TiTaSiGe (space group Pmm2, no. 25), uniaxial strain ∥ [010]: -1%
functional: r²SCAN+rVV10
electronic density of states near the Fermi level (within about 0.2 eV): 0.460 states/eV per atom